DFT results

KAlS2 (I-42d) by rev-vdW-DF2 → mean electron mass 0.31 m_e
MgV2O6 (C2/m), -1.6% biaxial strain in the (001) plane by r2SCAN (remark: doubtful: this method may have relaxed the cell to another structure than the given one) → static permittivity 11
cinnabar CdTe (P3121), +2.4% biaxial strain in the (10-10) plane, other dimensions held by HLE16 → computed smallest direct gap 0.853 eV; vs experiment: unstrained CdTe (zincblende, F-43m): band gap = 1.56 eV (300 K)
GaAs (P42/mnm), +2.4% biaxial strain in the (001) plane by GFN1-xTB (tight binding) → energy relative to the unstrained cell 8.204 meV/atom, mean in-plane stress, positive in tension 2.153 GPa
MgHg2Be2S5 (Imm2) by HSE06 → lowest optical phonon at the zone centre (negative if imaginary) 11.35 cm⁻¹
InGa3P2Sb2 (C2) by r2SCAN+SOC (remark: doubtful: it includes the strain energy of another functional's geometry) → energy of formation -0.3 eV/atom
CaAl2TiO6 (R-3) by HSE06+BSE → binding energy of the lowest direct exciton 1.512 eV, energy of the lowest bright exciton 3.838 eV, refractive index at 589 nm with excitons 1.983
Cd5ZnTe3SSe2 (Cm) by HSE06 → energy of formation -0.7 eV/atom
bismuth oxytelluride (Fmmm) by rMS-RPBEl → volume 21 Å³/atom
nitrogen(IV) oxide (P-1) by HSE06+D3 → lowest optical phonon at the zone centre (negative if imaginary) 63.48 cm⁻¹
HfTaAl2 (P4/mmm) by HSE06 (remark: doubtful) → mean Fermi velocity 6.803 10⁵ m/s
Mo3B2 (P4/mbm) by r2SCAN → resistivity from phonons at 300 K (in the basal plane) 19.15 μΩ cm, resistivity from phonons at 300 K (along c) 28.14 μΩ cm, electron-phonon coupling constant λ 0.673, electrons' mean free path at 300 K 4.563 nm
La2GeMoO8 (I-4) by mTASK → computed band gap 3.5 eV
Ga3AlAsSb3 (Pmm2), (100) in-plane biaxial strain of +2.4%, no out-of-plane cell relaxation by r2SCAN → lowest optical phonon at the zone centre (negative if imaginary) 58.37 cm⁻¹
Ta3VPt4 (I4/mmm) by HSE06 → energy of formation -0.8 eV/atom
ScInSb2S6 (R3m) by optB88-vdW (remark: doubtful: it includes the strain energy of another functional's geometry) → energy of formation -0.9 eV/atom
θ-Al2Cu (I4/mcm) by HSE06 → density of states within about 0.2 eV of the Fermi level 0.280 states/eV per atom
MnIr2 (Cmmm), +2.4% uniaxial deformation along [010] by r2SCAN → density of states within about 0.2 eV of the Fermi level 0.937 states/eV per atom, spin polarisation near the Fermi level 54.23 %, largest spin moment on one atom 3.504 μB, energy relative to the unstrained cell 7.321 meV/atom
NaLi2N9 (C2/m) by HSE06 → computed band gap 5.1 eV
ilmenite-type MnNiO3 (R-3), (0001) in-plane biaxial strain of -3%, no out-of-plane cell relaxation by ωB97X → largest spin moment on one atom 2.778 μB; vs experiment: unstrained MnNiO3 (R-3): ordered moment = 2.2 μB (for Mn, neutron diffraction)
C2BiO3 (C2/m) by rVV10 (remark: doubtful) → mean electron mass 1.87 m_e
TiNbAu (P4/nmm) by HSE06 → volume 17 Å³/atom
Na2SnCd2Te4 (C2/m) by r2SCAN → density 5.099 g/cm³, mean distance to the nearest neighbour 2.936 Å, lattice constant a 17.09 Å, lattice constant b 4.507 Å, lattice constant c 8.693 Å, β of the conventional cell 118.9 °
Ir4Co (R-3m) by PBEsol → transverse speed of sound in a polycrystal 3.272 km/s, elastic Debye temperature 454.4 K